crystal	system	functional	remark	result
beta-silicon carbide	interstitial K diffusion, path: the lowest for long-range travel, charge +1	GGA-PBEsol	a change of spin could lower the barrier; not checked against measurements	migration barrier 1.39 eV; activation volume for migration (positive when the barrier increases with pressure) 3.1 Å³; dE_m/dε for in-plane biaxial strain, (001) plane (ε > 0 in tension, min. over orientations) -67 meV/%; dE_m/dε for in-plane biaxial strain, (001) plane (ε > 0 in tension, max. over orientations) -34 meV/%; smallest signed change in migration barrier per unit tensile strain over all orientations, uniaxial stress along [110] -97 meV/%; largest (most positive) strain coefficient of the migration energy among orientations, under uniaxial tension along [110] 61 meV/%
diffusion of the interstitial O in bulk Al3Sc	-	RPBE+D4	the same calculation in r2SCAN missed its lab check	migration energy 0.43 eV